Calculated properties

1. gaseous Cr(CO)4(NMe3), name: tetracarbonyl(trimethylamine)chromium: ωB97X-D3(BJ) shortest Cr–C bond length (central atom to ligand) 1.827 Å, maximum centre-to-ligand Cr–C distance 1.897 Å, Cr–N separation 2.167 Å, smallest C–Cr–C valence angle 86 °, largest ∠C–Cr–C 170 °, smallest C–Cr–N valence angle 95 °
2. Si (silicon), selenium–selenium defect pair (SeSi–SeSi), charge +1, spin 1/2, about D3d symmetry, nucleus: Si with 4 Si at 2.35 to 2.36 Å, 4.41 Å from the atom with the most spin, mean of 6 alike: HSE (remark: probably depends on the cell's size; sensitive to the k-mesh) N↑ − N↓ in the atom's Voronoi cell 0.002 electrons, l = 0 projected spin population in the atom's PAW sphere 0.001 electrons